Simulation summary

Σ51 (551)[1-10] symmetric tilt grain boundary in CsCl-type IrAl by GGA-PBEsol (remark: not checked against measurements) → grain boundary formation energy 1.310 J/m²
CO/Mo(321), slab cell with a surface area of 1.11 nm² by r2SCAN+rVV10//rev-vdW-DF2 → mean adsorption energy per adsorbate at 0.9 per nm² (negative values mean binding) -2.42 eV, mean adsorption energy per adsorbate at 5.4 per nm² (negative values mean binding) -2.40 eV, mean adsorption energy per adsorbate at 7.2 per nm² (negative values mean binding) -2.24 eV, mean adsorption energy per adsorbate at 9.0 per nm² (negative values mean binding) -2.14 eV, mean adsorption energy per adsorbate at 10.8 per nm² (negative values mean binding) -2.02 eV, mean adsorption energy per adsorbate at 14.4 per nm² (negative values mean binding) -1.80 eV